With r²SCAN+rVV10//rev-vdW-DF2, we obtain for hydrogen adatom on SiCl-precovered molybdenum (110) (7.1 × 10¹⁴ SiCl per cm²) (1.12 nm² surface supercell) (remark: the same calculation in rev-vdW-DF2 missed its lab check on clean surfaces) a formation energy (against H2(g)) of -0.33 eV and a change in adsorption energy from the clean surface (positive if weaker) of 0.48 eV.
With r²SCAN+rVV10//rev-vdW-DF2, we obtain for atomic H adsorbed on Rh(111) precovered with 5.7 CO per nm² (1.57 nm² cell) (remark: the same calculation in rev-vdW-DF2 missed its lab check on clean surfaces; the slab's lower magnetic state isn't used) a formation energy (against H2(g)) of -0.68 eV.
With DD-PBE0, we obtain for one N atom replacing one O atom in a-InGaZnO$_4$ (E$_F$ at CBM, vs. ½N$_2$ and ½O$_2$, original O-site coordination: 1 Ga (1.83 Å) + 3 In (2.11, 2.18, 2.27 Å)) (remark: a learned potential made the glass; not checked against measurements, and a related check on crystals missed; a single hole may be bound too weakly; one site in one model) a formation energy (charge 0) of 5.11 eV.
With optB88-vdW//rev-vdW-DF2, we obtain for SiH$_2$(ads) on Ru(10$\bar{1}$5) (remark: the same calculation in rev-vdW-DF2 missed its lab check; some starts fell apart, so it may be short-lived) a formation energy (against SiH4(g) and H2(g)) of -1.99 eV.
With RPBE//rev-vdW-DF2, we obtain for CH$_2$CH adsorbed on C-precovered Ir(111) with 3.9 C atoms per nm² (1.03 nm² surface supercell) (remark: the same calculation in rev-vdW-DF2 missed its lab check on clean surfaces; the search may have missed a lower arrangement of the layer) a formation energy (against CH4(g) and H2(g)) of 2.56 eV.
Calculations on N_O in amorphous In-Zn oxide (In:Zn = 5:1) (E$_F$ at CBM, vs. ½N$_2$ and ½O$_2$, original O-site coordination: 1 Zn (2.07 Å) + 3 In (2.16, 2.19, 2.33 Å)) with HISS (remark: a learned potential made the glass; not checked against measurements, and a related check on crystals missed; a single hole may be bound too weakly; one site in one model) yield a formation energy (charge 0) of 5.09 eV.
Calculations on CH$_3$C(CH)NCCH/CoSi(100) with mixed Co/Si termination with RPBE//rev-vdW-DF2 (remark: the same calculation in rev-vdW-DF2 missed its lab check) yield a formation energy (against CH4(g), NH3(g) and H2(g)) of 7.59 eV.
Calculations on Cl interstitial in amorphous In-Ga-Zn-O (In:Ga:Zn = 3:2:1) (relative to ½Cl$_2$ with E$_F$ at the conduction band minimum, for a site whose q = -1 configuration is chloride, Cl bridging two In atoms at 2.66 and 2.75 Å) with HISS (remark: a learned potential made the glass; not checked against measurements; one site in one model; includes a lasting rearrangement of the glass) yield a formation energy (charge -1) of -0.32 eV.
With r2SCAN, we obtain for a Si vacancy near the SiO$_2$/Si(001) interface (model 3) (site coordinated to 4 Si in the Si layer, 4.8 Å from interface 2, Fermi level at the top of the Si valence band, with respect to elemental Si) (remark: one site in one model; a nearby site is lower; a lower state of another sort isn't counted; not checked against measurements) a formation energy (charge 0) of 3.29 eV.
Calculations on CH3CHC adsorbed on Si-terminated C54-TiSi2(111) with optB88-vdW//rev-vdW-DF2 (remark: the same calculation in rev-vdW-DF2 missed its lab check) yield a formation energy (against CH4(g) and H2(g)) of 2.74 eV.
Calculations on Hf(NH2)Cl adsorbed on Hf/N-terminated HfN(100) with r²SCAN+rVV10//rev-vdW-DF2 (remark: the same calculation in rev-vdW-DF2 missed its lab check; the program warned about an electronic state) yield a formation energy (against Hf(s), HCl(g), NH3(g) and H2(g)) of -3.76 eV.
With rev-vdW-DF2, we obtain for Rh(CH3C(O)CHC(CH2)O) adsorbed on Si-terminated MnP-type RhSi(011) (axes b < a < c) (remark: this method missed its lab check) a formation energy (against Rh(s), CH4(g), H2O(g) and H2(g)) of 4.44 eV.
Calculations on Co(CO) adsorbed on Si-terminated CoSi2(111) precovered with 2.7 Co per nm² (1.12 nm² cell) with RPBE//rev-vdW-DF2 (remark: the same calculation in rev-vdW-DF2 missed its lab check on clean surfaces) yield a formation energy (against Co(s), CH4(g), H2O(g) and H2(g)) of 1.04 eV and a change in adsorption energy from the clean surface (positive if weaker) of 0.40 eV.
With r2SCAN, we obtain for F on O's site in amorphous Ga2O3 (at an O site originally bonded to Ga at 1.83 Å, Ga at 1.90 Å, Ga at 1.93 Å, Fermi level at the conduction band minimum, against ½F2 and ½O2) (remark: a learned potential made the glass; not checked against measurements; one site in one model; includes a lasting rearrangement of the glass) a formation energy (charge -1) of 0.81 eV.
Calculations on CHCHNH$_2$/NiAl(110) with mixed Al/Ni termination with optB88-vdW//rev-vdW-DF2 (remark: the same calculation in rev-vdW-DF2 missed its lab check) yield a formation energy (against CH4(g), NH3(g) and H2(g)) of 2.28 eV.
With RPBE//rev-vdW-DF2, we obtain for BCl(ads) on Cu(111) (remark: the same calculation in rev-vdW-DF2 missed its lab check) a formation energy (against BH3(g), HCl(g) and H2(g)) of -0.83 eV.
Calculations on SiCl$_2$F* on Si-terminated t-MoSi$_2$(112) with r²SCAN+rVV10//rev-vdW-DF2 (remark: the same calculation in rev-vdW-DF2 missed its lab check) yield a formation energy (against HF(g), SiH4(g), HCl(g) and H2(g)) of -4.08 eV.
With r²SCAN+rVV10//rev-vdW-DF2, we obtain for CH$_2$N adsorbate on the aluminum-terminated (001) face of θ-CuAl$_2$ (remark: the same calculation in rev-vdW-DF2 missed its lab check) a formation energy (against CH4(g), NH3(g) and H2(g)) of 0.64 eV.
Calculations on ring-C6 adsorbed on Al-terminated Al3Ta(110) (ring-C6: a ring of bare carbon atoms) with optB88-vdW//rev-vdW-DF2 (remark: the same calculation in rev-vdW-DF2 missed its lab check) yield a formation energy (against CH4(g) and H2(g)) of 11.64 eV.
Calculations on Al(Me-amd)(CH3) adsorbed on Co(0001) (Me-amd: N,N'-dimethylacetamidinate) with optB88-vdW//rev-vdW-DF2 (remark: the same calculation in rev-vdW-DF2 missed its lab check) yield a formation energy (against Al(s), CH4(g), NH3(g) and H2(g)) of 2.01 eV.
Calculations on interstitial H near the interface of amorphous HfO2 on amorphous SiO2 (4.0 Å into the amorphous HfO2 from interface 2, bonded to 1 O at charge +1, bonded to 3 Hf at charge -1, Fermi level at the VBM of amorphous HfO2, against H2 molecules) with HSE06 (remark: one site in one model; not checked against measurements) yield a formation energy (charge +1) of -3.31 eV.
With rev-vdW-DF2, we obtain for Mo(N(CH3)2)4(NH3) adsorbed on Mo/N-terminated β-Mo2N(001) (remark: this method missed its lab check; some starts fell apart, so it may be short-lived) a formation energy (against Mo(s), CH4(g), NH3(g) and H2(g)) of 4.85 eV.
With DD-PBE0, we obtain for F on O's site in amorphous In-Ga-Zn oxide (In:Ga:Zn = 2:2:1) (at an O site originally bonded to Ga at 1.83 Å, Zn at 1.99 Å, In at 2.18 Å, Fermi level at the conduction band minimum, against ½F2 and ½O2) (remark: a learned potential made the glass; not checked against measurements; one site in one model) a formation energy (charge +1) of -0.93 eV and a formation energy (charge -1) of 0.23 eV.
Calculations on SiCl$_2$SiCl$_3$* on Si-terminated PtSi(011) (setting with b < a < c) with RPBE//rev-vdW-DF2 (remark: the same calculation in rev-vdW-DF2 missed its lab check) yield a formation energy (against HCl(g), SiH4(g) and H2(g)) of -3.69 eV.